- BaMnS₃ in P6₃/mmc: r²SCAN (remark: has imaginary modes) most imaginary phonon frequency -37 cm-1
- Y₃AlO₆ in R3̄: r²SCAN strongest infrared line 348 cm-1, strongest infrared line's intensity 1502 km/mol, total infrared intensity 8427 km/mol, highest polar longitudinal frequency 678 cm-1
- YGaO3 in C2/c: r²SCAN rms displacement along one axis at 0 K (Y) 0.037 Å, rms displacement along one axis at 0 K (Ga) 0.037 Å, rms displacement along one axis at 0 K (O) 0.057 Å
- HfCoAs in Pnma: r²SCAN + SOC (remark: The undoped crystal's own electrons and holes change the coefficient by 10 μV/K or more up to 10²¹ per cm³ at 300 K, up to 10²¹ at 600 K and up to 10²¹ at 900 K, and the second set's often at heavier doping and lower temperature too. Those values, of which some even have their sign reversed, hang on the overlap, and on giving electrons and holes the same relaxation time. r2SCAN can close a real gap. HSE06 gives these bands no gap) undoped conductivity over relaxation time (a, 300 K) 9.0 ×10¹⁸ per Ω m s, undoped conductivity over relaxation time (a, 600 K) 11 ×10¹⁸ per Ω m s, undoped conductivity over relaxation time (a, 900 K) 14 ×10¹⁸ per Ω m s, undoped conductivity over relaxation time (b, 300 K) 17 ×10¹⁸ per Ω m s, undoped conductivity over relaxation time (b, 600 K) 27 ×10¹⁸ per Ω m s, undoped conductivity over relaxation time (b, 900 K) 37 ×10¹⁸ per Ω m s
- Sr2ZnSbN in P21/m: r²SCAN+rVV10 mean on site force constant (Sr) 82 N/m, mean on site force constant (Zn) 142 N/m, mean on site force constant (Sb) 101 N/m, mean on site force constant (N) 134 N/m
- LaScS₃ in Pnma, hole carriers: r²SCAN + SOC highest power factor over relaxation time (with a coefficient of at least 100 microvolt per K, 300 K) 3.6 ×10¹⁰ W/(m K² s), highest power factor over relaxation time (with a coefficient of at least 100 microvolt per K, 600 K) 17 ×10¹⁰ W/(m K² s)
- Zr3O in P6322, at 600 K: r²SCAN (remark: metallic, and in good metals electrons carry most of the heat; by r2SCAN, their part is 6.6 W/(m K) at 300 K; the lattice part leaves out scattering by electrons, so may be too high) lattice thermal conductivity (a) 4.8 W/(m K), lattice thermal conductivity (b) 4.8 W/(m K), lattice thermal conductivity (c) 7.6 W/(m K)
- MgAu₂F₈ in C2/m: r²SCAN+rVV10 highest phonon frequency 670 cm-1, highest longitudinal phonon frequency at gamma 670 cm-1